Q: What does RPBE-D3//r2SCAN+rVV10 give for TiI4 adsorbed on α-quartz SiO2(0001) with 9.7 × 10¹⁴ geminal silanols per cm² (non-dissociative adsorption, θ = 0.70 nm⁻²) (remark: the same calculation in r2SCAN+rVV10 missed its lab check)?
A: The E$_{ad}$ (negative values indicate attraction to the surface) is -0.47 eV.

Task: estimate the r2SCAN+rVV10//rev-vdW-DF2 result for MoO$_{2}$ adsorbed on tetragonal MoSi$_{2}$(110) with mixed Mo/Si termination (remark: the same calculation in rev-vdW-DF2 missed its lab check).
Answer: adsorption energy, with more negative values meaning stronger binding -5.56 eV and E$_{f}$ [reference phases: Mo(s), H$_{2}$O(g), H$_{2}$(g)] -1.12 eV

Q: What does rev-vdW-DF2 give for N$_{2}$H$_{4}$ adsorbed on Mo(110) in the presence of 1.1 preadsorbed ethylbenzene molecules per nm² (1.75 nm² cell, PhEt: ethylbenzene) (remark: this method missed its lab check on clean surfaces)?
A: The adsorption energy, with more negative values meaning stronger binding is -1.55 eV.

Q: What does r2SCAN+rVV10 give for InCl$_{3}$ on β-Si$_{3}$N$_{4}$(0001) with surface coverages of 6.0 NH$_{2}$/nm² and 6.0 NH/nm² (associative (non-dissociative) adsorption at 0.67 nm⁻²) (remark: not checked against measurements; counts from the monomer, though the vapour can be largely dimers)?
A: The E$_{ad}$ (negative values indicate attraction to the surface) is -2.03 eV.

Q: What does r2SCAN+rVV10 give for HF on the 2×1 reconstructed Si(100) surface terminated by one Cl per dimer atom (associative (non-dissociative) adsorption at 0.85 nm⁻²) (remark: not checked against measurements)?
A: The E$_{ad}$ (negative values indicate attraction to the surface) is -0.30 eV.

Q: What does ωB97M-V//r2SCAN+rVV10 give for SiH2(NMe2)2 adsorbed on fluorinated monoclinic HfO2(-111), with 18.3 F per nm² (coverage 0.76 per nm², intact) (remark: not checked against measurements; the surface is metastable, as it has a lower form; a bond of the surface opens)?
A: The E$_{ad}$ (negative values indicate attraction to the surface) is -1.47 eV.

Task: estimate the r2SCAN+rVV10//rev-vdW-DF2 result for adsorbed BH$_{2}$OC(CH$_{3}$)(CHC(CH$_{3}$)(O)) on Ru(0001) (remark: the same calculation in rev-vdW-DF2 missed its lab check).
Answer: adsorption energy, with more negative values meaning stronger binding -3.29 eV and E$_{form}$ using BH$_{3}$, H$_{2}$O, CH$_{4}$ and H$_{2}$ gases as references 0.96 eV

Task: estimate the rev-vdW-DF2 result for BH$_{2}$OH adsorbed on the W(110) surface (remark: this method missed its lab check).
Answer: adsorption energy, with more negative values meaning stronger binding -2.35 eV and formation energy relative to BH$_{3}$(g), H$_{2}$O(g) and H$_{2}$(g) -3.78 eV

Task: estimate the vdW-DF2 result for HBr adsorption on TiN(111) carrying a complete O overlayer in the positions of the next N plane (associative (non-dissociative) adsorption at 1.08 nm⁻²) (remark: not checked against measurements; an idealized termination).
Answer: E$_{ad}$ (negative values indicate attraction to the surface) -0.21 eV

Task: estimate the RPBE//rev-vdW-DF2 result for CO on Co/Si-terminated CoSi$_{2}$(110) (remark: the same calculation in rev-vdW-DF2 missed its lab check).
Answer: adsorption energy, with more negative values meaning stronger binding -1.39 eV and formation energy relative to CH$_{4}$(g), H$_{2}$O(g) and H$_{2}$(g) 1.33 eV

Q: What does RPA@PBEsol//r2SCAN+rVV10 give for HCl adsorbed on AlN(0001), with NH2 on three in four of the top Al atoms and NH3 on the rest (coverage 1.00 per nm², intact) (remark: not checked against measurements; the slab has an unscreened polarization field; at best metastable, as a reacted form is lower in r2SCAN+rVV10)?
A: The E$_{ad}$ (negative values indicate attraction to the surface) is -0.08 eV.

Q: What does RPBE-D3//r2SCAN+rVV10 give for SiCl$_{4}$/fluorinated α-Al$_{2}$O$_{3}$(0001) (15.3 bridging F nm⁻²) (associative (non-dissociative) adsorption at 0.73 nm⁻²) (remark: not checked against measurements)?
A: The E$_{ad}$ (negative values indicate attraction to the surface) is -0.34 eV.